When the (11-21) face of TcZrP (P-62m) is calculated with PBE, the adsorption energy of atomic nitrogen calculated with the PBE functional is -1.24 eV.